W substituting for Ta in HfTaMoSi6 (P2) (1 in 4) was studied in PBEsol, where its substitution energy E<sub>sub</sub> equals 0.64 eV.